Relaxed structures from a DFT study of interstitial H near the interface of Al2SiO5 on GaN(0001)

They can include metastable forms and reference structures, such as a clean host or a free molecule. Learned potentials proposed many of the starting structures, and made any amorphous part.

A periodic cell (Al60Ga150H9N150O152Si30, charge -1), relaxed in HSE06:
551
Lattice="11.037 11.47 0 -11.92 11.47 0 0.5053 -0.5656 23.5528" pbc="T T T"
N -6.517 6.282 -0.002
N -8.338 12.395 0.04
N 3.135 12.395 0.044
N -0.751 16.229 0.009
N 0.46 1.665 0.069
N 2.693 3.959 0.087
N -3.41 5.551 0.092
N -1.197 7.843 0.082
N -4.245 8.603 0.053
N 7.228 8.601 0.05
N -10.49 10.141 0.06
N 0.991 10.126 0.064
N -2.103 10.867 0.089
N 9.37 10.874 0.084
N 0.016 13.116 0.104
N 2.253 15.441 0.119
N -3.851 17.025 0.085
N -1.644 19.326 0.086
Ga 3.631 7.529 0.532
Ga -3.46 12.202 0.492
Ga 8.003 12.194 0.495
Ga -6.538 12.964 0.5
Ga 4.933 12.964 0.497
Ga -4.347 15.199 0.537
Ga 3.189 19.005 0.546
Ga -0.802 3.004 0.648
Ga 1.416 5.294 0.627
Ga -1.61 6.004 0.621
Ga -4.79 6.827 0.632
Ga -5.631 9.833 0.567
Ga 5.841 9.831 0.559
Ga -8.664 10.557 0.603
Ga 2.812 10.554 0.6
Ga 7.122 15.202 0.553
Ga -7.412 15.977 0.573
Ga 4.062 15.987 0.596
Ga 0.971 16.773 0.649
Ga -2.06 17.487 0.637
Ga -5.234 18.29 0.624
Ga 0.586 8.324 0.667
Ga -2.55 9.079 0.729
Ga -11.82 11.382 0.724
Ga -0.338 11.368 0.738
Ga -9.682 13.661 0.692
Ga 1.788 13.664 0.702
Ga -1.237 14.476 0.652
Ga 0.141 19.804 0.671
Ga -2.996 20.555 0.728
N -3.885 3.74 2.522
N -7.866 7.564 2.545
N 3.611 7.559 2.532
N -5.635 9.881 2.536
N 5.84 9.881 2.527
N -3.453 12.159 2.481
N 8.021 12.16 2.48
N -6.528 12.916 2.483
N 4.949 12.915 2.482
N -4.327 15.21 2.513
N -7.414 15.965 2.549
N -0.795 2.98 2.595
N 1.423 5.292 2.582
N -1.657 6.038 2.578
N -4.76 6.811 2.591
N 0.558 8.328 2.6
N -2.537 9.099 2.646
N -8.725 10.62 2.565
N 2.753 10.616 2.562
N -11.831 11.381 2.641
N -9.632 13.662 2.618
N 1.847 13.662 2.628
N -1.236 14.451 2.603
N 4.066 15.97 2.568
N 0.982 16.768 2.6
N -2.104 17.516 2.59
N -5.205 18.279 2.582
N 0.116 19.807 2.602
N -2.981 20.574 2.644
N -0.351 11.371 2.654
Ga -2.574 2.468 3.174
Ga 2.748 3.996 3.193
Ga -0.339 4.766 3.215
Ga -3.439 5.526 3.185
Ga -6.537 6.29 3.178
Ga 4.939 6.285 3.167
Ga 1.881 7.058 3.233
Ga -1.21 7.816 3.235
Ga -4.328 8.594 3.21
Ga 7.148 8.593 3.201
Ga -7.401 9.341 3.182
Ga 4.075 9.337 3.175
Ga -10.478 10.119 3.241
Ga 1.001 10.111 3.243
Ga -2.136 10.897 3.229
Ga 9.343 10.902 3.225
Ga -5.207 11.658 3.17
Ga 6.266 11.657 3.168
Ga -8.278 12.396 3.2
Ga 3.198 12.394 3.2
Ga -3.015 13.938 3.172
Ga -6.09 14.698 3.159
Ga 5.387 14.698 3.166
Ga 2.305 15.468 3.2
Ga -0.784 16.238 3.217
Ga -3.884 16.994 3.182
Ga 1.44 18.535 3.24
Ga -1.652 19.292 3.237
Ga 0.523 1.703 3.251
Ga 0.081 13.17 3.252
N -2.558 2.465 5.131
N -3.434 5.525 5.144
N -6.536 6.293 5.139
N 4.941 6.289 5.128
N 4.068 9.349 5.14
N -7.409 9.353 5.148
N -5.204 11.653 5.134
N 6.275 11.654 5.13
N -3.002 13.933 5.13
N -6.09 14.7 5.121
N 5.389 14.701 5.127
N -3.879 16.995 5.14
N 0.536 1.698 5.197
N 2.741 3.989 5.153
N -0.338 4.76 5.162
N 1.865 7.06 5.179
N -1.214 7.829 5.182
N -4.326 8.595 5.163
N 7.152 8.595 5.153
N -10.491 10.127 5.187
N 0.986 10.119 5.189
N -2.12 10.891 5.175
N 9.361 10.896 5.169
N -8.29 12.403 5.16
N 3.187 12.4 5.159
N 0.093 13.165 5.198
N 2.3 15.459 5.158
N -0.781 16.23 5.162
N 1.426 18.536 5.183
N -1.655 19.305 5.181
Ga 0.092 -0.087 5.828
Ga 2.309 2.21 5.811
Ga -0.795 2.978 5.787
Ga -3.884 3.738 5.765
Ga 4.508 4.509 5.769
Ga 1.429 5.27 5.794
Ga -1.665 6.037 5.777
Ga -4.774 6.801 5.769
Ga 6.702 6.801 5.761
Ga -7.838 7.57 5.802
Ga 3.64 7.566 5.791
Ga 0.552 8.34 5.827
Ga -2.558 9.1 5.796
Ga 8.918 9.104 5.787
Ga -5.653 9.869 5.792
Ga 5.825 9.868 5.782
Ga -8.724 10.621 5.822
Ga 2.753 10.618 5.818
Ga -0.35 11.38 5.827
Ga -3.443 12.162 5.795
Ga 8.036 12.163 5.792
Ga -6.529 12.926 5.779
Ga 4.947 12.926 5.777
Ga 1.866 13.681 5.811
Ga -1.239 14.447 5.782
Ga -4.327 15.206 5.762
Ga 4.065 15.982 5.773
Ga 0.988 16.743 5.789
Ga -2.107 17.509 5.769
Ga 0.115 19.816 5.824
N -0.786 2.978 7.737
N -3.881 3.735 7.718
N 4.499 4.511 7.723
N 1.432 5.275 7.741
N -1.652 6.039 7.72
N -4.778 6.799 7.719
N 6.697 6.802 7.71
N -7.84 7.566 7.748
N 3.639 7.563 7.736
N -2.553 9.097 7.748
N 8.922 9.104 7.736
N -5.657 9.871 7.748
N 5.822 9.873 7.734
N -3.43 12.16 7.743
N 8.05 12.163 7.74
N -6.539 12.934 7.729
N 4.937 12.934 7.724
N -1.232 14.446 7.73
N -4.325 15.203 7.714
N 4.055 15.985 7.725
N 0.99 16.748 7.731
N -2.094 17.513 7.708
N 0.086 -0.092 7.792
N 2.304 2.205 7.782
N 0.562 8.356 7.779
N -8.731 10.62 7.787
N 2.744 10.615 7.781
N -0.357 11.375 7.79
N 1.86 13.678 7.781
N 0.128 19.834 7.773
Ga -3.432 5.535 8.307
Ga 6.271 11.668 8.341
Ga -0.769 16.23 8.34
Ga -3.875 17.005 8.29
Ga -1.649 19.305 8.338
Ga 0.521 1.7 8.392
Ga -2.547 2.477 8.373
Ga 2.749 4.006 8.391
Ga -0.33 4.761 8.355
Ga -6.538 6.284 8.401
Ga 4.939 6.283 8.393
Ga 1.884 7.058 8.386
Ga -1.211 7.826 8.362
Ga -4.327 8.581 8.36
Ga 7.15 8.585 8.351
Ga -7.413 9.329 8.433
Ga 4.069 9.326 8.416
Ga -2.134 10.872 8.421
Ga 9.345 10.874 8.417
Ga -5.206 11.668 8.351
Ga -8.279 12.396 8.412
Ga 3.195 12.393 8.404
Ga 0.075 13.169 8.387
Ga -2.99 13.946 8.374
Ga -6.1 14.72 8.362
Ga 5.375 14.722 8.356
Ga 2.301 15.484 8.393
Ga 1.438 18.524 8.392
Ga -10.489 10.142 8.468
Ga 0.984 10.138 8.466
N -3.41 5.548 10.232
N -3.852 17.02 10.211
N -2.533 2.495 10.333
N -0.315 4.755 10.305
N 1.889 7.054 10.318
N -1.181 7.813 10.297
N -4.337 8.567 10.296
N 7.141 8.575 10.289
N -5.21 11.696 10.277
N 6.268 11.698 10.264
N 0.057 13.166 10.346
N -2.979 13.963 10.334
N -6.105 14.74 10.311
N 5.368 14.742 10.299
N -0.758 16.225 10.276
N 1.435 18.516 10.322
N -1.617 19.303 10.263
N 0.504 1.697 10.356
N 2.736 4.007 10.36
N -6.543 6.263 10.359
N 4.935 6.26 10.352
N -7.413 9.297 10.389
N 4.074 9.292 10.363
N -2.172 10.865 10.394
N 9.308 10.867 10.393
N -8.274 12.392 10.383
N 3.197 12.384 10.374
N 2.284 15.489 10.358
N -10.498 10.18 10.479
N 0.971 10.17 10.476
Ga -1.652 6.04 10.848
Ga -2.082 17.526 10.795
Ga 2.288 2.206 10.887
Ga -3.887 3.796 10.851
Ga -4.763 6.78 10.889
Ga 6.718 6.782 10.865
Ga 0.572 8.323 10.94
Ga -5.635 9.88 10.9
Ga 5.84 9.886 10.897
Ga -6.508 12.943 10.944
Ga 4.963 12.943 10.927
Ga 1.843 13.682 10.865
Ga -4.321 15.274 10.851
Ga 0.129 19.799 10.933
Ga -0.78 3.008 10.977
Ga 4.495 4.51 11.037
Ga 1.426 5.302 10.962
Ga -2.573 9.028 10.999
Ga 8.911 9.024 10.983
Ga -0.438 11.413 11.041
Ga 11.043 11.41 11.04
Ga -3.478 12.187 10.972
Ga 7.995 12.188 10.959
Ga -1.224 14.489 10.967
Ga 4.046 15.981 11.033
Ga 0.957 16.768 11.001
Ga 3.631 7.522 11.107
Ga -8.664 10.597 11.117
Ga 2.812 10.583 11.093
Ga 3.175 18.983 11.107
H -2.449 8.718 12.493
H -2.874 20.146 12.47
O -5.399 10.31 12.609
O 6.021 10.342 12.609
O -2.112 17.237 12.618
O 2.245 2.074 12.749
O -3.905 3.833 12.699
O -1.684 5.67 12.69
O -4.616 6.425 12.677
O 0.918 8.161 12.747
O 1.794 13.592 12.716
O -4.336 15.324 12.706
O -5.059 17.893 12.651
O 0.489 19.687 12.735
O 3.293 10.331 12.845
O -3.559 12.558 12.846
O 7.909 12.554 12.828
O -6.434 13.297 12.811
O 5.03 13.304 12.777
O -0.837 14.641 12.849
O -0.391 0.374 12.893
O -0.368 3.154 12.881
O 4.159 4.151 12.908
O 1.176 5.439 12.863
O 3.551 7.048 12.878
O -8.153 10.494 12.884
O -0.831 11.855 12.888
O 3.724 15.637 12.9
O 0.654 16.913 12.89
O 3.072 18.517 12.872
Al 6.677 13.735 13.415
Al -4.776 13.751 13.427
Al -3.673 16.939 13.448
Al 0.619 1.771 13.514
Al -0.352 4.827 13.496
Al -3.278 5.433 13.501
Al 0.175 13.281 13.47
Al -8.039 13.704 13.593
Al 3.428 13.714 13.576
Al -0.921 16.294 13.571
Al 2.156 6.622 13.797
Al 1.682 18.072 13.796
Al 9.066 11.647 13.878
Al -2.39 11.678 13.915
O 8.157 10.077 14.002
Si -4.982 10.075 14.107
O -3.296 10.103 14.073
Si 6.473 10.068 14.093
Si 0.552 8.797 14.183
Si 0.126 20.297 14.179
Al -5.101 7.044 14.291
Al 6.369 7.03 14.257
Si 2.877 10.759 14.326
Si 4.292 4.754 14.438
O -10.115 10.204 14.447
O 1.334 10.183 14.417
Si -8.586 10.808 14.389
Si 3.852 16.225 14.434
O -0.974 8.843 14.524
O 3.054 12.319 14.528
O -1.409 20.358 14.496
O -3.334 7.032 14.626
O 5.97 8.633 14.605
O -5.501 8.651 14.64
O -2.743 15.974 14.636
O -3.78 18.469 14.607
O -8.435 12.38 14.673
O 5.574 5.592 14.817
Al 8.852 8.611 14.848
O 5.136 17.062 14.819
O -2.691 4.472 14.856
Al -2.631 8.628 14.918
O 2.959 5.475 15.096
O 1.177 7.523 15.073
O 0.368 13.204 15.127
O -4.686 13.942 15.099
O 6.677 13.867 15.089
O -7.776 14.708 15.121
O 3.661 14.71 15.109
O 2.538 16.983 15.095
O 0.748 19.026 15.065
O 0.794 1.703 15.181
O -5.419 11.192 15.152
O 6.063 11.17 15.166
O -0.287 5.255 15.271
O -0.576 16.734 15.357
O 9.273 12.227 15.452
O -2.141 12.263 15.488
O -7.892 10.282 15.837
O 3.563 10.266 15.792
Si -1.713 4.754 16.035
Si -2.037 16.24 16.046
Al 0.113 6.755 16.436
O 8.594 9.213 16.409
Al -0.274 18.235 16.442
O -2.843 9.179 16.502
Al 0.572 12.284 16.505
Al 1.121 0.89 16.603
Al 5.151 11.117 16.623
Si -5.152 13.896 16.592
Si 6.243 13.901 16.586
Al -6.239 11.049 16.663
Al -8.15 13.807 16.701
O 0.753 10.566 16.843
O -6.51 12.958 16.823
O 4.864 13.006 16.835
Al 3.153 13.93 16.756
O -1.392 3.373 16.871
O -10.665 10.632 16.899
Al -2.308 13.168 16.909
O -2.016 14.913 16.919
O -2.235 17.632 16.893
O 1.7 3.527 16.986
Al 2.758 4.992 16.969
O -1.791 6.099 16.969
Al 9.044 12.79 17.012
O 1.456 14.97 16.962
Al 2.386 16.552 16.954
O 2.246 12.431 17.155
O -5.308 15.341 17.232
O 6.234 15.347 17.246
Al 2.645 10.641 17.321
O -9.164 12.477 17.302
O 1.479 6.178 17.41
O -0.301 8.137 17.419
Al -8.786 10.655 17.382
O 1.08 17.681 17.439
O -0.709 19.649 17.38
O -4.045 13.075 17.531
O 7.336 13.055 17.542
Al 0.193 3.256 17.733
O 4.01 3.827 17.723
O 3.903 6.568 17.689
O -4.778 6.745 17.726
O 3.649 15.419 17.717
O 3.477 18.115 17.703
O 6.722 6.752 17.759
Si 8.145 9.679 17.83
O -4.943 10.095 17.778
O 6.539 10.119 17.779
O -0.171 1.395 17.89
Si -3.32 9.658 17.92
O -0.624 12.846 17.858
Si 0.417 9.422 17.96
Si -0.01 20.921 17.965
O 2.052 9.045 18.138
Al -3.063 6.7 18.232
O -9.419 9.08 18.195
O -7.241 10.812 18.211
O 4.201 10.794 18.171
O 8.942 11.17 18.218
Al -3.461 18.186 18.204
Al 0.49 14.432 18.329
Al 2.433 7.318 18.43
O -2.59 11.049 18.442
Si -6.145 6.909 18.542
Si 5.322 6.864 18.524
Al 2.005 18.821 18.468
Al -6.363 15.514 18.596
Al 5.169 15.581 18.598
O 8.466 8.424 18.81
O -3.082 8.363 18.887
O -0.181 4.104 19.199
Al 5.415 10.034 19.189
Al -6.03 10.071 19.239
O -0.145 10.215 19.21
Al -1.158 11.598 19.238
O -0.518 15.558 19.204
O -3.006 16.781 19.241
O -0.653 21.676 19.204
O -2.675 5.288 19.288
O -6.499 8.309 19.301
O 4.952 8.275 19.261
Al 10.314 11.616 19.251
H 1.475 13.665 19.29
Al -4.332 13.164 19.38
Al 7.083 13.197 19.401
O -2.324 2.532 19.481
O -2.723 14.005 19.495
O 5.366 5.549 19.552
O -5.69 14.256 19.635
Si -2.088 15.544 19.617
O 4.953 17.07 19.574
Si -1.737 4.081 19.687
O 5.751 14.297 19.658
O 2.073 6.956 20.036
O -4.871 11.544 19.983
O 6.646 11.553 19.982
O 1.631 18.453 20.065
O -0.797 0.896 20.906
O -1.211 12.369 20.903
O -6.141 10.018 21.107
O 5.338 10.001 21.056
O 1.414 2.566 21.319
O -1.369 3.813 21.313
O 2.314 4.724 21.313
O -2.089 7.291 21.334
O 8.019 9.832 21.346
O -10.176 11.102 21.324
O -1.786 15.308 21.285
O 1.881 16.201 21.316
O -2.525 18.768 21.326
O -5.139 7.492 21.38
O 6.345 7.476 21.35
O -8.557 9.046 21.393
O 2.912 9.018 21.385
O -3.458 9.85 21.365
O 1.323 11.105 21.359
O -4.246 13.423 21.351
O 7.207 13.452 21.361
O -7.308 14.109 21.399
O 4.157 14.098 21.442
Al -2.056 2.136 21.538
Al -5.828 5.874 21.523
Al 5.658 5.854 21.506
O 0.304 6.038 21.488
Si 2.399 6.356 21.489
O 4.04 6.665 21.507
Al -6.877 8.431 21.55
Al 4.597 8.42 21.535
O 0.223 8.655 21.479
Si -4.737 10.8 21.492
Si 6.737 10.782 21.469
Al -2.465 13.627 21.505
O 0.927 14.078 21.517
Si -5.666 14.391 21.492
Si 5.786 14.41 21.526
O -5.222 15.937 21.499
O 6.241 15.952 21.525
O -0.117 17.524 21.516
Si 1.951 17.828 21.509
O 3.593 18.15 21.527
O -0.22 20.135 21.479
Al 0.455 4.233 21.578
Al 0.004 15.714 21.627
Al -3.555 8.132 21.694
Al 7.922 8.118 21.702
Al 0.824 0.993 21.766
Al 3.049 3.209 21.793
Si -9.963 9.597 21.839
Si 1.515 9.591 21.842
Al 0.381 12.458 21.789
Al 2.594 14.687 21.825
Si -0.603 7.319 21.881
Si -1.043 18.797 21.885
H -2.945 5 22.627
H -1.586 10.225 22.625
H 9.883 10.226 22.621
H -7.884 11.825 22.575
H 3.579 11.832 22.579
H -3.369 16.471 22.619
N 6.722 11.12 23.246
N -4.747 11.127 23.267
N -2.021 1.929 23.436
N 2.311 6.518 23.375
N -2.449 13.407 23.422
N -5.606 14.154 23.413
N 5.867 14.161 23.435
N 1.869 17.996 23.393
N 0.207 4.17 23.522
N 5.468 5.709 23.532
N -6.854 8.739 23.517
N 4.623 8.735 23.499
